DFT-LDA run on CoSn (Pm3̄m) finished: magnetic moment per atom = 0.22 μB/atom
r²SCAN run on Si₂GeN₄ (P2₁/m) finished: hole effective mass m_h* harmonically averaged over directions = 1.121 mₑ
GGA-PBE run on NbTi₂MoN₄ (P4/mmm) finished: density of electronic states g(E) within roughly 0.2 eV on either side of the Fermi level = 0.539 states/eV per atom
DFT-LDA run on Hf₂Au (I4/mmm), (001) in-plane biaxial strain of +1.5% finished: density of electronic states g(E) within roughly 0.2 eV on either side of the Fermi level = 0.410 states/eV per atom, mean magnitude of the group velocity on the Fermi surface = 4.410 10⁵ m/s